Simulation summary

## amorphous InGaZnO4, O atom (neighbours Ga at 1.86 Å (which has 4 O), Zn at 2.02 Å (4 O), In at 2.19 Å (5 O), In at 2.26 Å (6 O); 2.57 Å from the defect) at an O vacancy (charge 0; the missing O was bonded to 2 In, 1 Ga and 1 Zn; nearest metals In at 2.1 Å, Zn at 2.2 Å, In at 2.3 Å, Ga at 2.4 Å and Zn at 3.3 Å), 1 eV broadening, energy scale calibrated to ZnO's measured peak
r2SCAN with a full core hole results
remark: such values missed their lab check; a learned potential made the glass
onset of the O K-edge absorption (where the cross-section reaches 0.25 Mb): 532.13 eV
centroid of the O K-edge absorption (over 528 to 548 eV): 538.61 eV
peak energy of the O K-edge absorption (1st of 2 peaks): 534.7 eV
peak energy of the O K-edge absorption (2nd of 2 peaks): 539.2 eV